Calculated properties

- OCH3-terminated α-cristobalite SiO2(101) (4.9 OCH3/nm²), reaction Ru(tmm)(CO)3 → Ru(tmm)(CO)2* + CO (Ru(tmm)(CO)3 = tricarbonyl(trimethylenemethane)ruthenium), in-plane cell area 1.63 nm²: r2SCAN+rVV10 dTS(Ru–O) of the bond formed in the reaction 2.70 Å, Ru–C separation at the saddle point for the bond that breaks 2.72 Å, lower limit of the transition-state imaginary frequency 110 cm-1, zero-point energy correction to the transition-state energy relative to the separated reactants -0.03 eV
- TiN(100) (clean surface), bis(ethylcyclopentadienyl)ruthenium adsorbed on a full inhibitor layer of diethyl disulfide (bound by Et2S2 → 2 C2H5S*; 2.8 per nm²), less one molecule per cell,, in-plane cell area 1.78 nm²: transition-state theory on rev-vdW-DF2//r2SCAN+rVV10 (remark: not checked against measurements; with estimated vibrations) Arrhenius desorption activation energy of the intact molecule at 250 °C 0.57 eV, log10 k_des (k_des in s⁻¹) for desorption of the intact molecule at 150 °C 11.4, log10 k_des (k_des in s⁻¹) for desorption of the intact molecule at 250 °C 12.7
- amorphous HfO2 with 6.7 OH per nm², reaction GeCl4 → GeCl3* + Cl*, 1.19 nm² cell, gas at 10 Pa: transition-state theory on HSE06-D3(BJ)//r2SCAN+rVV10 (remark: r2SCAN+rVV10 missed its lab check on sticking probabilities; a higher saddle may lie on the way; a lower path may exist; one patch of a glass that a learned potential made; with estimated vibrations) log10 k_fwd (k_fwd in s⁻¹, adsorbed reactant) at 250 °C 6.9
- W(110) with a (2×1) array of threefold-coordinated O adatoms at a coverage of 0.5 ML, reaction [C6H6N]* + HfCl4 → Cl* + [C6H6N]HfCl3 at a full inhibitor layer of aniline (bound by aniline → C6H6N* + ½ H2; 3.5 per nm²), in-plane cell area 1.70 nm²: optB88-vdW//r2SCAN+rVV10 (remark: not checked against measurements) reaction energy from the separated reactants to the separated products 0.89 eV
- bare (111) face of copper, reaction [C3H7O]* + Ru(EtCp)2 → EtCp* + [C3H7O]Ru(EtCp) (Ru(EtCp)2 = bis(ethylcyclopentadienyl)ruthenium) at a full inhibitor layer of isopropanol (bound by iPrOH → C3H7O* + ½ H2; 3.4 per nm²), less one molecule per cell,, supercell area 1.48 nm², p_gas = 10 Pa: transition-state theory on r2SCAN+rVV10 (remark: not checked against measurements; a lower path may exist; an inhibitor lifts off the surface, over an unknown barrier; from a constrained structure, not a true saddle; the true top may be higher; with estimated vibrations) log10 of the site-normalized net reaction rate in s⁻¹ at 150 °C, with competing channels neglected -27.4, log10 of the site-normalized net reaction rate in s⁻¹ at 250 °C, with competing channels neglected -22.3, log10 of the site-normalized net reaction rate in s⁻¹ at 350 °C, with competing channels neglected -18.8
- bare (0001) face of ruthenium, reaction Ru(EtCp)2 → C14H17Ru* + H* (by C-H scission; Ru(EtCp)2 = bis(ethylcyclopentadienyl)ruthenium) at a full inhibitor layer of benzenethiol (bound by PhSH → C6H5S* + ½ H2; 1.9 per nm²), in-plane cell area 1.57 nm²: r2SCAN+rVV10 (remark: the inhibitors move aside, over an unknown barrier) reacting C–H bond distance at the saddle point 1.59 Å, reacting H–Ru bond distance at the saddle point 1.69 Å, reacting C–Ru bond distance at the saddle point 2.23 Å
- amorphous TiO2 with 4.1 OH per nm², carrying the product of O-H* + Mo(MeCp)(CO)2(NO) → O-Mo(CO)2(NO)* + MeCpH, H2 adsorbed, supercell area 1.46 nm², p_gas = 10 Pa: transition-state theory on HSE06-D3(BJ)//r2SCAN+rVV10 (remark: not checked against measurements; one patch of a glass that a learned potential made; with estimated vibrations) common logarithm of the fraction of sites occupied by the intact molecule at equilibrium at 250 °C, disregarding reactions -8.6
- amorphous Al2O3 with 7.2 OH per nm², carrying the product of O-H* + Ru(C6H6)(chd) → O-Ru(C6H6)(chd·H)*, H2 adsorbed, 1.11 nm² cell, gas at 10 Pa: transition-state theory on ωB97M-V//r2SCAN+rVV10 (remark: not checked against measurements; one patch of a glass that a learned potential made; the slab has a lower form) common logarithm of the fraction of sites occupied by the intact molecule at equilibrium at 250 °C, disregarding reactions -7.5